First-principles data

trigonal Ga₃AlN₄ (112̄0) surface (P3m1), 6.4 Å film by PBE -> ⟨dNN⟩ 1.873 Å, slab thickness between the outermost nuclei 4.885 Å, shortest nearest-neighbor distance 1.798 Å